First-principles data

According to RPBE, diffusion of the Si vacancy along the (110) twin boundary in MnP-type NiSi (remark: not checked against measurements) has a segregation energy from the same defect in bulk NiSi (negative if bound) of -0.57 eV.

According to RPBE + dilute-defect thermodynamics with r²SCAN vibrations, a Lu-on-Al antisite defect in Al2Lu (Fd-3m) (remark: not checked against measurements) has a log10 of the equilibrium concentration per lattice site at 400 °C (stoichiometric crystal) of -9.8, a log10 of the equilibrium concentration per lattice site at 400 °C (0.2 at.% excess Al) of -16.9 and a log10 of the equilibrium concentration per lattice site at 400 °C (0.2 at.% excess Lu) of -2.7.

At the scalar-relativistic r²SCAN level, a pair of neutral H and Hf atoms in vacuum (lowest electronic state located, positive if the negative end points away from Hf) shows a dipole moment (0.07 Å apart) of 0.09 D, a dipole moment (0.1 Å apart) of 0.15 D, a dipole moment (0.125 Å apart) of 0.18 D, a dipole moment (0.15 Å apart) of 0.21 D, a dipole moment (0.2 Å apart) of 0.25 D and a dipole moment (0.25 Å apart) of -0.01 D.

According to HSE06 ΔSCF on r²SCAN+rVV10 geometries, a surface O atom (bonded to H and Si, and to Hf of the adsorbate; donating an H bond to O; level with the adsorbate-free surface's top heavy atom; one of 3 alike) beside intact adsorbed HfI4 on 4H-SiC(0001), with one OH on each top Si atom (coverage 1.02 per nm²) (remark: its lab check passed, but had no case like this; an idealized termination) has a core-level O 1s binding energy (from the vacuum level of the adsorbate-free surface, calibrated to one measured line) of 537.27 eV.

At the DFT-r2SCAN level, a Li atom occupying a Zn lattice site paired with a Ga-on-Zn antisite defect in GaInO4Zn (P2/m) (ordered rows of gallium and zinc, defect charge 0) shows a Bader charge of O (one atom 3.4 Å from the defect's centre) of -1.30 e, a Bader charge of Zn (mean over 2 atoms 3.6 Å from the defect's centre) of 1.33 e and a Bader charge of O (one atom 4.2 Å from the defect's centre) of -1.30 e.

According to ωB97M-V//ωB97X-D3(BJ), gaseous ZrCl3(PH3) (name: trichloro(phosphine)zirconium) (remark: not checked against measurements) has an adiabatic ionization energy of 6.51 eV.

According to transition-state theory on rev-vdW-DF2//r²SCAN+rVV10, bis(cyclopentadienyl)dimethylhafnium adsorbed on a full inhibitor layer of bis(dimethylamino)dimethylsilane (bound by SiMe2(NMe2)2 + H* → SiC4H12N* + C2H7N; 1.7 per nm²) on amorphous HfO2 with 6.7 OH/nm² (1.19 nm² supercell, gas pressure 10 Pa) (remark: not checked against measurements; one patch of a glass that a learned potential made; with estimated vibrations) has a log10 of the equilibrium fractional coverage by the intact molecule, ignoring reactions (250 °C) of -9.7.

According to transition-state theory on r²SCAN+rVV10, the reaction N-H* + WF6 → N-WF5* + HF at a full inhibitor layer of acetic acid (bound by AcOH + NH2* → C2H3O2* + NH3; 4.3 per nm²) on NH2/NH-terminated amorphous Si3N4 (4.3 NH2/nm², 4.3 NH/nm²) (1.16 nm² supercell, gas pressure 10 Pa) (remark: not checked against measurements; its edge-sharing tetrahedra may be unusually reactive; one patch of a glass that a learned potential made; the slab has a lower form; with estimated vibrations) has a log10 of the net rate per site in s⁻¹, ignoring competing reactions (250 °C) of -6.2, a log10 of the net rate per site in s⁻¹, ignoring competing reactions (400 °C) of -4.9 and a log10 of the net rate per site in s⁻¹, ignoring competing reactions (550 °C) of -4.0.